AgCs5O2Te (P4/mmm, No. 123), Te_{Ag} (q = 0) defect, 36-atom cell / DFT-HSE06 / theoretical widest gap near the Fermi level 1.097 eV / theoretical gap between filled and empty levels 1.025 eV / net spin moment of the cell 1 μB / largest spin moment on one atom 0.265 μB
LiNbO3-type TiZnO3 (R3c, No. 161), Mn_{Ti} defect, 1 in 8 / r²SCAN+rVV10 / theoretical widest gap near the Fermi level 2.263 eV / theoretical gap between filled and empty levels 2.263 eV [observed: undoped TiZnO3 (R-3): band gap = 3.1 eV]
MgMnHfSe4 (Imma), Ag substituting for Mn, 1 in 4 / B3PW91 (remark: doubtful: the moment doesn't fit the electron count, so bands are partly filled on this k-mesh) / theoretical widest gap near the Fermi level 0.582 eV / theoretical gap between filled and empty levels 0.000 eV / net spin moment of the cell 5 μB / largest spin moment on one atom 4.447 μB
SnGe5Si8 (Imm2, No. 44), As_{Ge} defect (site 3 of 5), 1 in 10 / DFT-r2SCAN / theoretical widest gap near the Fermi level 0.477 eV / theoretical gap between filled and empty levels 0.000 eV
wolframite InTaO4 (P2/c), Al substituting for In, 1 in 8 / DFT-HSE06 / theoretical widest gap near the Fermi level 5.350 eV / theoretical gap between filled and empty levels 5.350 eV
MgSiO3 post-perovskite (Cmcm, No. 63), Co_{Mg} defect, 1 in 6 / DFT-PBEsol (remark: doubtful) / theoretical widest gap near the Fermi level 1.299 eV [observed: undoped MgSiO3 (enstatite, Pbca): band gap = 8.8 eV (300 K, normal-incidence specular reflectance)]
Bi2Sb2S3Te3, V_{Bi} (q = 0) defect in a sheet, 20-atom cell / optB86b-vdW / theoretical widest gap near the Fermi level 0.724 eV / theoretical gap between filled and empty levels 0.000 eV
rhombohedral USrO4, Se_{O} defect (10-fold site), 1 in 16 / DFT-HSE06 / theoretical widest gap near the Fermi level 2.970 eV / theoretical gap between filled and empty levels 2.970 eV